Calculated properties

| Compound | Symmetry | Case | Theory | Remark | Result |
|---|---|---|---|---|---|
| otherwise clean GaN(10-10) surface | - | reaction OH* + H* → O* + H2(g) (elimination from an adsorbed fragment; the group's H leaves with the other site's H, and its O atom bonds to that site) at two bonded surface atoms (Ga-OH and N-H), slab model with a 1.32 nm² lateral cell | r2SCAN+rVV10 | not checked against measurements | reaction energy (to the separated products) 4.55 eV; reaction energy (to the adsorbed products, before desorption) 4.35 eV; desorption energy of the gaseous product 0.19 eV |
| p-OSG (SiCOH) with 2 CH3 per 3 Si (cell composition Si27C18O45H54) | - | one NO molecule, lowest-energy solute site in one amorphous cell, centred 2.78 Å from the nearest atom of the solute-free host, minimum solute–host separation r(O–H) = 2.70 Å | PBE0-D3(BJ) on r2SCAN+rVV10 geometries | not checked against measurements; the glass is a bond-switching model; the search can miss sites where the gas takes an electron or reacts | solution energy (from the free gas, negative if bound) -0.20 eV |
| tetragonal rutile stannic oxide | - | Ga-for-Sn substitution, q = +1, defect density 1×10²⁰ cm⁻³, without phonon-carrier scattering, orientational average | HSE06 (partly with r2SCAN force constants) + T-matrix and Boltzmann transport | the same calculation in r2SCAN missed its lab check on dopants that give free carriers; the defect's scattering is probably a little low | lattice thermal conductivity at 300 K (with only the defect's force-constant change) 30.6 W/(m K) |
| a shorted capacitor of polar (Pca21) Hf0.5Zr0.5O2 (001) between Mo(110) electrodes | - | 8 cation planes thick, ordered alloy, bcc Mo strained to fit the film, abrupt single-domain model, polarization counted from cubic fluorite, with Mo in place of all the outermost cations and 1 O added for each outermost cation at its top interface | PBEsol on r2SCAN+rVV10 geometries | not checked against measurements; sensitive to spin | difference between the polarities in the two interfaces' mean electron barrier (polarized up minus down) -0.06 eV |
| *SiCl2I2 → *SiCl2I + *I on Mo5Si3(110) (Si-terminated) | - | - | RPBE//rev-vdW-DF2 | not checked against measurements | reaction energy (each species adsorbed separately) -1.08 eV |
| cubic Y2O3 | Ia-3 | Zn migration by the interstitial mechanism, path: the lowest for long-range travel, charge +2 | PBEsol | not checked against measurements | lowest principal value of the saddle's elastic dipole less the ground state's orientation average (positive if it expands the crystal) -9.5 eV; middle principal value of the saddle's elastic dipole less the ground state's orientation average (positive if it expands the crystal) -0.1 eV; highest principal value of the saddle's elastic dipole less the ground state's orientation average (positive if it expands the crystal) 1.7 eV |
| a-SiO2 surface, OH coverage 4.1 nm⁻² | - | reaction O-H* + O-Mn(iPr-amd)* → (O)2Mn* + HiPr-amd (later ligand exchange; following O-H* + Mn(iPr-amd)2 → O-Mn(iPr-amd)* + HiPr-amd; the grafted Mn is bonded to one O and one OH of the surface; iPr-amd = N,N'-diisopropylacetamidinato), slab model with a 1.45 nm² lateral cell | r2SCAN+rVV10 | one patch of a glass that a learned potential made | Bader charge of the reacting O atom at the transition state -1.52 e; Bader charge of the reacting H atom at the transition state 0.61 e; Bader charge of the reacting Mn atom at the transition state 1.44 e |
| Si(100)-(2×1) passivated with one F per dimer atom (two per dimer) | - | etch step (*Si)SnF3 + F(g) → *Si• + SnF4(g) (F• breaking the last Sn-Si back bond, from the Sn side; once the site has reacted with 2 F2; Sn in place of the reacting Si atom), periodic surface cell, 1.18 nm² in area | rev-vdW-DF2//r2SCAN+rVV10 | not checked against measurements | reaction energy (from the separated reactants to the separated products) -2.45 eV |
| AlN(10-10), with one NH2 on each top Al and one H on each top N | - | etch step *Al + *NH2 + HF(g) + NH3(g) → *Al-F + NH3(g) + NH3(g) (HF turning NH2 into NH3, with NH3 as the proton's relay), 0.93 nm² cell | HSE06-D3(BJ)//r2SCAN+rVV10 | not checked against measurements | co-adsorption energy of both molecules before reaction (negative if bound) -1.11 eV; reaction energy (from the separated reactants to the separated products) -1.31 eV; reaction energy (from the separated reactants to the adsorbed products, before desorption) -1.32 eV |
| monoclinic (P21/c) ZrO2 with Y on 3.12% of the cation sites, Gd on 3.12% of the cation sites and compensating vacancies on 1.56% of the O sites | - | stress-free, one quasi-random Zr30YGdO63 cell | HSE06 | not checked against measurements | mean optical permittivity 4.43 |
| carbon | Fd-3m, cubic | Na interstitial defect, q = -1 | PBEsol | from a small supercell, whose images affect the defect strongly | distance from Na to C (the 2 nearest C) 1.73 Å; stretching force constant between Na and C (the 2 nearest C) 27.5 eV/Å²; distance from Na to C (the 3rd to 4th nearest C) 1.80 Å; stretching force constant between Na and C (the 3rd to 4th nearest C) 20.2 eV/Å²; distance from Na to C (the 5th nearest C) 1.85 Å; stretching force constant between Na and C (the 5th nearest C) 20.8 eV/Å² |
| 4H-carborundum | - | Cl-for-C substitution neighboring a P-for-C substitution, 4H polytype, charge 0, Cs symmetry, local vibrational mode: the 2nd highest of 3, in a phonon gap | RPBE at r2SCAN's lattice | its lab check passed, but had no case like this | harmonic wavenumber 653 cm-1 |